Computed values

Calculations on Mg on the B site (Mg_{B}) in h-BN (at the measured lattice, charge +1, spin 1, about C3v symmetry, nucleus: B with 3 N at 1.44 to 1.45 Å, 3.82 Å from the atom with the most spin, mean of 3 alike) with DD-PBE0 on HSE06 geometries yield an isotropic ¹¹B hyperfine coupling a of -0.85 MHz, an axial ¹¹B hyperfine coupling b (A∥ = a + 2b) of 0.25 MHz, a quadrupole coupling eQVzz/h of ¹¹B of 3.73 MHz and a net spin on the atom (in its Voronoi cell) of -0.002 electrons.